Relaxed structures from a DFT study of the Ga vacancy at the As core of the perfect 60° dislocation in GaAs (F-43m)

They can include metastable forms and reference structures, such as a clean host or a free molecule. Learned potentials proposed many of the starting structures, and made any amorphous part.

The defect in the dipole's cell (As288Ga287, charge -2, net moment 1 μB), relaxed in r2SCAN:
575
Lattice="18.9511 -19.7375 -0.8986 22.6495 19.7375 0.508 0 0 16.0337" pbc="T T T"
As 24.816 -0.429 -0.215
As 23.007 -3.706 0.027
Ga 18.319 -2.877 0.014
Ga 25.312 -2.866 0.027
As 16.082 -3.751 0.098
As 20.685 -16.873 0.192
Ga 23.089 -16.061 0.156
As 23.214 -13.579 0.227
Ga 25.575 -12.772 0.247
As 25.612 -10.272 0.239
Ga 20.936 -9.459 0.225
As 20.872 -6.995 0.172
As 27.954 -6.907 0.218
Ga 16.259 -6.192 0.229
Ga 23.177 -6.172 0.152
As 30.33 -3.424 0.196
Ga 16.143 -16.039 0.259
As 16.289 -13.583 0.32
Ga 18.598 -12.747 0.259
As 18.629 -10.288 0.267
Ga 27.953 -9.428 0.282
Ga 30.294 -5.981 0.279
Ga 14.071 -9.478 0.379
As 14.004 -7.057 0.383
Ga 11.647 -3.056 0.437
As 11.161 -0.701 0.434
As 11.785 -10.284 0.501
Ga 32.872 -2.731 0.494
Ga 9.454 -6.319 0.596
As 7.155 -7.043 0.706
As 9.43 -3.932 0.684
As 40.438 -0.442 0.654
As 33.505 -0.313 0.733
Ga 35.92 0.449 0.687
Ga 5.211 -2.854 0.814
As 36.474 2.871 0.83
Ga 8.336 0.345 0.874
As 5.824 -0.456 0.97
Ga 1.23 0.426 1.016
Ga 32.144 3.971 1.002
Ga 34.45 7.048 0.953
As 8.878 2.785 1.118
As 29.906 3.111 1.139
As 32.136 6.359 1.053
Ga 27.564 7.079 1.235
As 27.524 9.497 1.249
Ga 29.815 10.29 1.152
Ga 11.37 3.466 1.276
As 11.327 6.023 1.26
Ga 13.653 6.935 1.335
As 13.658 9.459 1.282
Ga 22.975 10.287 1.345
Ga 25.34 13.595 1.32
Ga 25.442 3.747 1.415
As 18.406 6.159 1.415
As 25.314 6.191 1.352
Ga 20.71 6.988 1.407
As 20.67 9.449 1.375
Ga 16 10.28 1.352
As 23.032 12.74 1.371
As 16.06 12.768 1.356
Ga 18.42 13.561 1.394
As 25.526 16.04 1.39
As 16.256 2.841 1.481
As 23.207 2.864 1.512
Ga 18.551 3.693 1.505
As 18.615 16.024 1.455
Ga 20.994 16.864 1.458
As 14.478 -0.53 1.621
Ga 16.694 0.395 1.715
Ga 23.61 0.425 1.746
As 21.355 -0.437 1.771
As 28.268 -0.35 1.784
As 19.508 -3.716 2.04
Ga 21.783 -2.879 2.001
As 26.595 -3.649 2.075
Ga 14.927 -2.926 2.095
Ga 28.941 -2.764 2.129
Ga 30.268 0.907 2.068
As 17.224 -16.886 2.248
Ga 19.573 -16.034 2.203
Ga 22.064 -12.752 2.232
As 22.101 -10.279 2.231
Ga 24.429 -9.456 2.233
As 17.415 -7.012 2.234
As 24.385 -6.976 2.173
Ga 19.694 -6.173 2.169
Ga 26.71 -6.13 2.198
As 19.727 -13.571 2.256
Ga 15.193 -12.729 2.339
As 29.118 -10.311 2.304
Ga 17.488 -9.46 2.277
As 31.47 -6.879 2.313
As 15.202 -10.294 2.37
Ga 12.872 -6.277 2.417
As 12.755 -3.873 2.415
Ga 10.635 -9.5 2.522
Ga 33.847 -6.117 2.455
As 34.007 -3.631 2.505
As 10.6 -7.1 2.571
Ga 36.446 -2.859 2.564
Ga 6.077 -6.194 2.737
As 36.973 -0.43 2.679
Ga 39.364 0.419 2.662
As 6.159 -3.767 2.824
Ga 8.46 -3.061 2.758
Ga 32.573 0.733 2.78
Ga 35.474 3.792 2.855
As 35.548 6.215 2.935
As 9.06 -0.692 3.044
As 2.327 -0.423 3.006
Ga 4.749 0.408 2.989
As 33.18 3.087 2.974
As 5.247 2.85 3.083
Ga 7.692 3.605 3.126
Ga 31.001 7.121 3.08
As 30.965 9.52 3.134
Ga 28.762 3.906 3.161
As 7.775 6.108 3.164
As 28.721 6.313 3.221
Ga 10.147 6.891 3.244
As 12.672 2.712 3.333
As 24.114 9.46 3.343
Ga 12.484 10.325 3.266
Ga 26.396 10.313 3.269
As 26.427 12.745 3.314
As 26.597 2.919 3.425
Ga 14.985 3.637 3.442
As 14.878 6.128 3.365
As 21.882 6.164 3.416
Ga 17.202 6.97 3.405
Ga 24.161 7.013 3.361
As 17.178 9.449 3.365
Ga 19.507 10.268 3.38
As 19.571 12.733 3.394
Ga 21.904 13.568 3.384
As 22.108 16.023 3.444
Ga 24.457 16.888 3.409
Ga 13.144 0.242 3.488
As 19.764 2.861 3.535
Ga 22.035 3.708 3.501
Ga 20.158 0.415 3.742
Ga 27.036 0.503 3.735
As 17.904 -0.443 3.764
As 24.814 -0.427 3.795
As 23.006 -3.706 4.036
Ga 18.329 -2.88 4.029
Ga 25.311 -2.864 4.035
As 16.093 -3.75 4.119
As 20.676 -16.869 4.203
Ga 23.068 -16.049 4.202
As 23.209 -13.573 4.24
As 25.611 -10.281 4.248
Ga 20.936 -9.462 4.235
As 20.871 -6.996 4.181
As 27.953 -6.915 4.225
Ga 16.263 -6.191 4.242
Ga 23.176 -6.171 4.161
As 30.329 -3.428 4.203
Ga 16.147 -16.038 4.266
As 16.289 -13.582 4.329
Ga 25.574 -12.781 4.269
Ga 18.598 -12.747 4.27
As 18.629 -10.288 4.277
Ga 27.953 -9.44 4.29
Ga 30.293 -5.987 4.287
Ga 14.073 -9.483 4.394
As 14.01 -7.064 4.406
Ga 11.632 -3.026 4.425
As 11.117 -0.657 4.396
As 11.783 -10.278 4.505
Ga 32.87 -2.734 4.502
Ga 9.468 -6.357 4.612
As 40.446 -0.44 4.649
As 7.157 -7.049 4.717
As 9.451 -3.977 4.726
As 33.502 -0.314 4.741
Ga 35.918 0.448 4.693
As 36.476 2.87 4.837
Ga 5.178 -2.862 4.863
As 5.725 -0.448 5.05
Ga 1.237 0.429 5.016
Ga 32.144 3.972 5.009
Ga 34.449 7.053 4.958
Ga 8.16 0.327 5.07
As 29.907 3.11 5.146
As 32.137 6.359 5.059
As 8.838 2.745 5.159
Ga 27.564 7.078 5.243
Ga 29.815 10.285 5.161
Ga 11.358 3.443 5.299
As 11.318 6.003 5.275
Ga 13.647 6.923 5.346
As 13.654 9.449 5.291
As 27.523 9.495 5.258
Ga 25.333 13.59 5.336
Ga 25.442 3.747 5.424
As 18.402 6.155 5.423
As 25.314 6.19 5.361
Ga 20.707 6.985 5.415
As 20.667 9.446 5.384
Ga 15.997 10.274 5.36
Ga 22.972 10.284 5.355
As 23.026 12.738 5.38
As 16.059 12.764 5.362
Ga 18.42 13.56 5.4
As 25.503 16.038 5.41
As 16.248 2.838 5.493
As 23.208 2.863 5.521
Ga 18.547 3.688 5.513
As 18.62 16.023 5.457
Ga 21.002 16.863 5.456
As 14.427 -0.534 5.626
Ga 16.659 0.388 5.715
As 21.356 -0.438 5.788
As 28.27 -0.35 5.791
Ga 23.611 0.425 5.759
Ga 21.786 -2.88 6.013
As 19.512 -3.716 6.056
As 26.596 -3.65 6.082
Ga 14.916 -2.922 6.105
Ga 28.941 -2.765 6.137
Ga 30.269 0.907 6.081
Ga 19.573 -16.037 6.224
As 22.101 -10.281 6.242
Ga 24.43 -9.46 6.243
As 17.415 -7.01 6.248
As 24.386 -6.978 6.18
Ga 19.695 -6.173 6.18
Ga 26.71 -6.132 6.204
As 17.224 -16.888 6.257
As 19.728 -13.573 6.267
Ga 22.065 -12.755 6.254
Ga 15.194 -12.732 6.349
As 29.117 -10.317 6.314
Ga 17.488 -9.459 6.288
As 31.47 -6.881 6.321
As 15.204 -10.297 6.383
Ga 12.86 -6.259 6.422
As 12.732 -3.847 6.418
Ga 10.638 -9.511 6.535
Ga 33.847 -6.118 6.462
As 34.009 -3.633 6.51
As 10.602 -7.115 6.594
Ga 36.449 -2.86 6.568
Ga 6.072 -6.204 6.748
As 36.977 -0.431 6.681
Ga 39.369 0.417 6.664
As 6.15 -3.779 6.85
Ga 8.455 -3.092 6.783
Ga 32.575 0.734 6.789
Ga 35.475 3.792 6.86
As 35.547 6.215 6.94
As 2.269 -0.424 7.029
As 33.181 3.089 6.981
As 9.015 -0.727 7.13
Ga 4.658 0.417 7.06
As 5.231 2.846 7.112
Ga 31.001 7.117 7.087
As 30.966 9.515 7.141
Ga 7.687 3.59 7.185
Ga 28.763 3.904 7.169
As 7.771 6.097 7.185
As 28.721 6.31 7.229
Ga 10.142 6.882 7.263
Ga 12.482 10.321 7.275
Ga 26.393 10.308 7.279
As 26.422 12.739 7.325
As 12.66 2.705 7.355
As 26.598 2.917 7.433
As 14.873 6.124 7.377
As 21.88 6.161 7.424
Ga 17.198 6.966 7.414
Ga 24.158 7.009 7.369
As 17.174 9.445 7.373
As 24.11 9.456 7.352
Ga 19.502 10.265 7.388
As 19.564 12.73 7.402
Ga 21.895 13.564 7.394
Ga 24.429 16.884 7.431
Ga 13.124 0.235 7.525
As 19.759 2.86 7.543
Ga 14.974 3.634 7.453
Ga 22.032 3.705 7.509
As 22.089 16.019 7.454
Ga 20.137 0.412 7.749
Ga 27.038 0.502 7.744
As 17.873 -0.442 7.772
As 24.818 -0.429 7.804
As 23.009 -3.707 8.045
Ga 18.319 -2.877 8.037
Ga 25.313 -2.867 8.044
As 16.079 -3.74 8.132
As 20.679 -16.874 8.221
Ga 20.936 -9.461 8.244
As 20.873 -6.996 8.19
As 27.954 -6.912 8.23
Ga 23.178 -6.172 8.169
As 30.331 -3.425 8.21
Ga 23.083 -16.063 8.251
Ga 16.145 -16.042 8.276
As 16.289 -13.586 8.338
As 23.213 -13.581 8.258
Ga 25.578 -12.784 8.292
Ga 18.598 -12.75 8.28
As 18.629 -10.29 8.285
As 25.613 -10.281 8.257
Ga 27.953 -9.434 8.297
Ga 16.256 -6.184 8.253
Ga 30.295 -5.983 8.294
Ga 14.07 -9.476 8.4
As 14.003 -7.054 8.41
Ga 11.611 -3.023 8.445
As 11.786 -10.288 8.515
Ga 32.874 -2.732 8.509
As 11.096 -0.652 8.459
Ga 9.459 -6.358 8.628
As 7.152 -7.06 8.726
As 40.423 -0.443 8.663
As 33.51 -0.314 8.747
Ga 35.926 0.448 8.7
As 9.436 -3.982 8.758
As 36.475 2.871 8.845
Ga 5.155 -2.869 8.89
Ga 1.204 0.429 9.048
Ga 32.145 3.971 9.017
Ga 34.452 7.045 8.967
As 5.67 -0.461 9.065
As 32.137 6.359 9.068
Ga 8.139 0.215 9.2
As 8.833 2.686 9.188
As 29.907 3.11 9.155
Ga 29.813 10.278 9.168
Ga 11.322 3.426 9.316
As 11.314 5.997 9.291
Ga 27.562 7.073 9.251
As 13.653 9.448 9.3
As 27.52 9.489 9.265
Ga 25.322 13.584 9.347
Ga 25.441 3.744 9.431
As 18.4 6.153 9.431
As 25.312 6.187 9.368
Ga 13.64 6.92 9.358
Ga 20.704 6.982 9.423
As 20.663 9.442 9.392
Ga 15.995 10.273 9.37
Ga 22.967 10.279 9.363
As 23.018 12.732 9.388
As 16.056 12.763 9.371
Ga 18.416 13.558 9.41
As 25.484 16.028 9.42
As 16.242 2.84 9.502
As 23.206 2.861 9.528
Ga 18.542 3.685 9.521
As 18.611 16.021 9.467
Ga 20.988 16.861 9.469
As 14.379 -0.513 9.683
Ga 16.631 0.389 9.731
As 21.353 -0.44 9.789
As 28.271 -0.351 9.8
Ga 23.609 0.423 9.763
Ga 21.783 -2.881 10.019
As 19.508 -3.716 10.06
As 26.598 -3.65 10.091
Ga 14.902 -2.906 10.12
Ga 28.944 -2.764 10.145
Ga 30.272 0.906 10.082
Ga 19.57 -16.039 10.234
As 22.102 -10.277 10.25
Ga 24.43 -9.455 10.248
As 24.387 -6.975 10.187
Ga 19.694 -6.173 10.186
Ga 26.712 -6.131 10.212
As 17.221 -16.889 10.268
As 19.728 -13.574 10.276
Ga 22.065 -12.751 10.261
As 29.12 -10.303 10.319
Ga 17.488 -9.46 10.294
As 17.415 -7.011 10.253
As 31.472 -6.874 10.329
Ga 15.193 -12.732 10.356
As 15.202 -10.297 10.388
Ga 12.855 -6.258 10.432
As 12.726 -3.844 10.428
Ga 10.639 -9.521 10.542
Ga 33.849 -6.114 10.471
As 34.01 -3.629 10.52
As 10.604 -7.128 10.598
Ga 36.449 -2.858 10.58
As 36.973 -0.43 10.695
Ga 39.364 0.416 10.684
Ga 6.061 -6.209 10.751
Ga 8.403 -2.999 10.768
Ga 32.577 0.733 10.794
As 6.123 -3.803 10.866
Ga 35.475 3.791 10.871
As 2.259 -0.431 11.038
As 33.18 3.088 10.99
As 35.547 6.214 10.952
Ga 4.668 0.361 11.133
As 5.274 2.808 11.132
Ga 30.999 7.116 11.097
Ga 28.762 3.903 11.178
As 7.782 6.085 11.193
As 28.719 6.309 11.238
As 30.964 9.513 11.152
Ga 7.772 3.556 11.266
Ga 10.14 6.901 11.271
Ga 12.485 10.331 11.282
Ga 26.387 10.3 11.285
As 26.413 12.726 11.331
As 8.62 -0.656 11.418
As 12.64 2.752 11.394
As 26.596 2.916 11.442
As 14.876 6.131 11.386
As 21.877 6.158 11.432
Ga 17.199 6.968 11.421
Ga 24.155 7.004 11.377
As 17.175 9.447 11.382
As 24.105 9.449 11.36
Ga 19.502 10.264 11.396
As 19.563 12.729 11.411
Ga 21.893 13.562 11.403
Ga 24.418 16.883 11.443
Ga 14.967 3.638 11.461
Ga 22.03 3.703 11.516
As 22.081 16.016 11.463
Ga 13.065 0.296 11.602
As 19.758 2.858 11.551
As 17.882 -0.444 11.769
As 24.817 -0.429 11.81
Ga 20.142 0.411 11.751
Ga 27.038 0.502 11.751
Ga 18.319 -2.879 12.043
As 16.081 -3.747 12.131
As 23.008 -3.707 12.052
Ga 25.313 -2.866 12.051
As 20.681 -16.877 12.226
Ga 23.087 -16.062 12.22
As 20.872 -6.995 12.197
As 27.955 -6.908 12.24
Ga 23.178 -6.172 12.176
As 30.331 -3.424 12.22
Ga 16.143 -16.041 12.285
As 16.288 -13.585 12.346
As 23.216 -13.578 12.259
Ga 25.581 -12.772 12.278
Ga 18.597 -12.749 12.287
As 18.629 -10.289 12.292
As 25.613 -10.272 12.261
Ga 20.936 -9.459 12.251
Ga 27.954 -9.43 12.304
Ga 16.257 -6.189 12.257
Ga 30.295 -5.981 12.303
As 10.92 -0.684 12.333
Ga 14.07 -9.48 12.407
As 14.004 -7.06 12.414
Ga 11.561 -3.035 12.439
As 11.783 -10.285 12.529
Ga 32.873 -2.731 12.519
Ga 9.454 -6.378 12.625
As 7.146 -7.064 12.731
As 9.403 -4.009 12.705
As 40.432 -0.441 12.68
Ga 35.921 0.448 12.712
As 33.504 -0.312 12.758
Ga 5.081 -2.835 12.872
As 36.473 2.87 12.855
As 5.83 -0.553 13.018
Ga 32.144 3.971 13.026
Ga 34.45 7.048 12.979
Ga 1.219 0.422 13.061
As 32.136 6.358 13.078
As 8.955 2.573 13.197
As 29.907 3.11 13.164
Ga 29.808 10.276 13.179
Ga 11.259 3.53 13.321
As 11.347 6.067 13.295
Ga 27.56 7.073 13.261
As 13.667 9.476 13.308
As 27.517 9.488 13.274
Ga 25.44 3.744 13.44
As 18.399 6.152 13.44
As 25.311 6.187 13.377
Ga 13.66 6.96 13.365
Ga 20.703 6.98 13.432
As 20.66 9.438 13.401
Ga 16.005 10.29 13.378
Ga 22.963 10.273 13.372
As 23.009 12.721 13.398
As 16.063 12.775 13.38
Ga 18.422 13.565 13.42
Ga 25.311 13.566 13.353
As 25.455 15.997 13.43
As 16.244 2.839 13.508
As 23.206 2.861 13.536
Ga 18.542 3.685 13.53
As 18.616 16.027 13.479
Ga 20.995 16.864 13.483
As 14.407 -0.528 13.653
Ga 16.644 0.388 13.721
As 21.356 -0.439 13.794
As 28.269 -0.35 13.809
Ga 23.61 0.423 13.77
Ga 21.784 -2.881 14.027
As 19.509 -3.717 14.067
As 26.597 -3.649 14.1
Ga 14.898 -2.925 14.113
Ga 30.269 0.908 14.098
Ga 19.57 -16.037 14.233
As 24.386 -6.975 14.197
Ga 19.695 -6.173 14.193
Ga 26.711 -6.13 14.221
Ga 28.942 -2.763 14.154
As 17.221 -16.887 14.276
As 19.728 -13.573 14.282
Ga 22.066 -12.75 14.259
As 22.101 -10.277 14.257
As 29.122 -10.292 14.332
Ga 17.488 -9.461 14.301
Ga 24.43 -9.455 14.256
As 17.416 -7.013 14.258
As 31.473 -6.87 14.339
Ga 15.193 -12.731 14.364
As 15.203 -10.297 14.395
Ga 12.854 -6.259 14.429
As 12.715 -3.85 14.413
Ga 33.851 -6.111 14.481
As 34.01 -3.628 14.53
Ga 10.635 -9.51 14.556
As 10.597 -7.114 14.61
Ga 36.45 -2.857 14.591
Ga 8.512 -2.932 14.721
As 36.974 -0.429 14.706
Ga 39.366 0.417 14.694
Ga 6.095 -6.162 14.757
As 6.204 -3.737 14.814
As 9.38 -0.58 14.798
Ga 32.574 0.734 14.806
Ga 35.474 3.791 14.88
Ga 4.74 0.365 14.965
As 33.179 3.088 14.999
As 35.547 6.214 14.961
As 2.301 -0.433 15.051
As 5.289 2.822 15.099
Ga 7.773 3.612 15.062
Ga 31 7.117 15.106
Ga 28.762 3.905 15.187
As 7.782 6.119 15.189
As 28.72 6.311 15.247
As 30.963 9.515 15.161
As 12.665 2.727 15.343
Ga 10.146 6.917 15.267
Ga 12.488 10.337 15.291
Ga 26.401 10.32 15.295
As 26.442 12.753 15.336
As 14.881 6.132 15.39
As 21.882 6.164 15.441
Ga 17.202 6.971 15.431
Ga 24.161 7.014 15.386
As 17.178 9.451 15.39
As 24.117 9.462 15.368
Ga 19.504 10.267 15.406
As 19.566 12.732 15.421
Ga 21.896 13.564 15.413
Ga 24.427 16.888 15.448
As 26.596 2.917 15.45
Ga 14.97 3.637 15.469
Ga 22.034 3.707 15.525
As 22.088 16.018 15.479
Ga 13.156 0.259 15.579
As 19.762 2.861 15.559
As 17.889 -0.442 15.772
Ga 20.147 0.413 15.756
Ga 27.036 0.502 15.76
